Simulation summary

Compound  Case  Method  Remark  log10 of the reactive sticking probability at 300 °C, assuming no blocking by the layer
splitting of surface-bound SiCl2 into adsorbed SiCl and one chlorine adatom on the silicon-terminated (110) face of Mo3Si precovered with 14.8 nitrogen atoms per square nanometer  periodic surface cell of 1.35 square nanometres  harmonic transition-state theory on RPBE//rev-vdW-DF2  the layer has a lower arrangement that the search missed; the surface itself rearranges; may include a further rebuilding of the surface; any barrier to entering the layer is left out  0.0